First-principles data

Calculations on CTe2 (space group Pnma) with DD-r²SCANH yield a computed band gap Eg of 2.02 eV. With optB86b-vdW, we obtain for Ti4CoCu8Al3 (space group P4/mmm) (at 8 GPa) a total magnetic moment per atom of 0.21 μB/atom. Calculations on C6H4BrNO (space group P21) with r²SCAN+D3(BJ) (remark: without LO-TO splitting) yield a top zone-centre optical mode of 3225 cm-1. With HSE06, we obtain for MoPd8 (space group I4/mmm) (+1.5% biaxial strain in the (001) plane) (remark: doubtful: the average over energy may be far from the value at the Fermi level itself, and can even change the other way) a DOS near EF (about ±0.2 eV) of 0.513 states/eV per atom. With PET-OMat-S (machine-learned potential), we obtain for VCr7 (space group P4/mmm) a frequency of the lowest Γ-point optical mode (negative values denote imaginary frequencies) of 190.5 cm-1. With AM05, we obtain for FeRhTi4 (space group P4/mmm) an average volume per atom of 14.3 Å³/atom. Calculations on CrH3 (space group Pm-3m) with optB86b-vdW+U yield a DOS near EF (about ±0.2 eV) of 0.108 states/eV per atom, a spin polarisation in the vicinity of the Fermi level of 12.68 % and a largest local spin magnetic moment μ_spin of 3.232 Bohr magnetons. With r2SCAN, we obtain for P5SbSr6 (space group P31m) (in the Ca6SbP5 lattice) an electron effective mass m* of 0.32 m_e. Calculations on CH4N2Se (space group Pmc2_1) (sheared by +3.6% between the [100] and [001] axes) with HSE06+D3 yield a computed min. direct gap of 4.042 eV, a harmonic average of the effective mass of holes over crystal directions of 1.130 m_e, a strain energy per atom of 0.004 meV per atom and a shearing stress (τ) of 0.017 GPa. Calculations on ordered Mg0.5Cd0.5O (space group P4/nmm) with RPA@r²SCAN yield a formation energy from the elements of -2.07 eV per atom. Calculations on Ba2PbSe4 (space group I4/mmm) with r2SCAN yield a formation energy from the elements of -1.31 eV per atom. With MS-PBEl, we obtain for MoO6Ta2Ti (space group R3) a total magnetic moment per atom of 0.20 μB/atom.